Calculated properties

- gaseous ZrCl4(SMe2), name: tetrachloro(dimethyl sulfide)zirconium: ωB97X-D3(BJ) zero-point energy EZP 2.277 eV
- Pca2₁ ZrO2 with 3.12% Sr on cation sites, compensated by vacancies on 1.56% of O sites, (001) film at -2% biaxial strain, one quasi-random Zr31SrO63 cell, uniform polarization reversal through the tetragonal structure: r2SCAN+rVV10 (remark: not checked against measurements) polarization reversal barrier 40.7 meV per formula unit, ΔE(reversed − initial), same dopant site occupancy 32.6 meV per formula unit, spontaneous polarisation along c, taken as half the switched charge 52.7 μC cm⁻²
- tetragonal (P42/nmc) phase of ZrO2 doped with Lu on 6.25% of cation sites, with 1.56% of the O sites vacant for charge compensation, stress-free, one quasi-random Zr30Lu2O63 cell: HSE06 (remark: the same calculation in r2SCAN+rVV10 missed its lab check) mean static relative permittivity at constant strain 43.4, lowest principal low-frequency permittivity at constant strain, electronic plus ionic 20.5, middle principal static relative permittivity at fixed strain 53.7, largest principal static εr at constant strain 55.9
- HNiPr2 adsorbed on α-cristobalite SiO2(101) with 4.9 single silanols per nm², coverage 0.61 per nm², intact: r2SCAN+rVV10 (remark: this method missed its lab check) adsorption energy, negative when adsorption is favourable -1.02 eV